Calculated properties

formula, system, method, remark, result
atomic nitrogen incorporated interstitially just below the Si-terminated (111) facet of C54 TiSi2, "axes a < b < c, 1.5 N atoms/nm², most stable site 2.15 to 4.3 Å deep", BEEF-vdW on rescaled rev-vdW-DF2 geometries, the same calculation in rev-vdW-DF2 missed its lab check on pure metals; the clean surface is partly reconstructed, "absorption energy (N taken from gaseous NH3 minus 3/2 H2, negative if exothermic) 1.43 eV; energy relative to N on the surface 1.69 eV"
interstitial fluorine just below the rhodium (111) surface, "1.8 F/nm², most stable site at a depth of 2.15–4.3 Å", r2SCAN+rVV10 on rescaled rev-vdW-DF2 geometries, "the same calculation in rev-vdW-DF2 missed its lab check on pure metals; the slab may have a lower magnetic state; metastable, as a structure with a displaced host atom lies lower", "absorption energy (F taken from gaseous HF minus ½ H2, negative if exothermic) 5.12 eV; energy relative to F on the surface 5.26 eV"
O at a subsurface interstitial site of Si-terminated NiSi2(111), "2.0 O/nm², most stable site at a depth of 2.58–5.16 Å", r2SCAN+rVV10 on rescaled rev-vdW-DF2 geometries, "the same calculation in rev-vdW-DF2 missed its lab check on pure metals; a whole plane shifted sideways, so it may depend on the slab's size", "absorption energy (O taken from gaseous H2O minus H2, negative if exothermic) 1.40 eV; energy relative to O on the surface 1.34 eV"
interstitial nitrogen just below the iridium (100) surface, "1.7 N/nm², most stable site at a depth of 2.15–4.3 Å", RPBE on rescaled rev-vdW-DF2 geometries, "the same calculation in rev-vdW-DF2 missed its lab check on pure metals; the real surface reconstructs, unlike this one", "absorption energy (N taken from gaseous NH3 minus 3/2 H2, negative if exothermic) 4.00 eV; energy relative to N on the surface 2.91 eV"
subsurface interstitial Cl under the Pt(111) surface, "2.1 Cl atoms/nm², most stable site 2.15 to 4.3 Å deep", BEEF-vdW on rescaled rev-vdW-DF2 geometries, the same calculation in rev-vdW-DF2 missed its lab check on pure metals; a host atom moved far off its site, "absorption energy (Cl taken from gaseous HCl minus ½ H2, negative if exothermic) 4.28 eV; energy relative to Cl on the surface 4.63 eV"
subsurface interstitial H under the ferromagnetic Ni(111) surface, "2.1 H atoms/nm², most stable site 2.15 to 4.3 Å deep", BEEF-vdW on rescaled rev-vdW-DF2 geometries, the same calculation in rev-vdW-DF2 missed its lab check on pure metals, "absorption energy (H taken from gaseous ½ H2, negative if exothermic) 0.35 eV; energy relative to H on the surface 0.68 eV"
B at a subsurface interstitial site of the Ni/Si-terminated NiSi(111) surface, "axes b < a < c, 1.3 B atoms/nm², most stable site up to 2.15 Å deep", rev-vdW-DF2, this method missed its lab check on pure metals, "absorption energy (B taken from gaseous BH3 minus 3/2 H2, negative if exothermic) -0.10 eV; energy relative to B on the surface 0.91 eV"
interstitial oxygen just below the aluminum (111) surface, "most stable subsurface site within 2.15 Å of the surface, 2.0 O per nm²", BEEF-vdW on rescaled rev-vdW-DF2 geometries, the same calculation in rev-vdW-DF2 missed its lab check on pure metals, "absorption energy (O taken from gaseous H2O minus H2, negative if exothermic) -1.12 eV; energy relative to O on the surface 0.84 eV"
interstitial hydrogen just below the molybdenum (110) surface, "1.8 H/nm², most stable site at a depth of 2.15–4.3 Å", RPBE on rescaled rev-vdW-DF2 geometries, the same calculation in rev-vdW-DF2 missed its lab check on pure metals, "absorption energy (H taken from gaseous ½ H2, negative if exothermic) 0.73 eV; energy relative to H on the surface 1.30 eV"
subsurface interstitial F under the Al/Co-terminated CoAl(110) surface, "1.5 F atoms/nm², most stable site 2.15 to 4.3 Å deep", rev-vdW-DF2, this method missed its lab check on pure metals, "absorption energy (F taken from gaseous HF minus ½ H2, negative if exothermic) 3.29 eV; energy relative to F on the surface 4.20 eV"
F at a subsurface interstitial site of Si-terminated Mo3Si(110), "1.5 F/nm², most stable site at a depth of 2.15–4.3 Å", BEEF-vdW on rescaled rev-vdW-DF2 geometries, the same calculation in rev-vdW-DF2 missed its lab check on pure metals, "absorption energy (F taken from gaseous HF minus ½ H2, negative if exothermic) 4.35 eV; energy relative to F on the surface 5.51 eV"
interstitial oxygen just below the tungsten (110) surface, "1.8 O/nm², most stable site at a depth of 2.15–4.3 Å", RPBE on rescaled rev-vdW-DF2 geometries, the same calculation in rev-vdW-DF2 missed its lab check on pure metals, "absorption energy (O taken from gaseous H2O minus H2, negative if exothermic) 3.43 eV; energy relative to O on the surface 4.96 eV"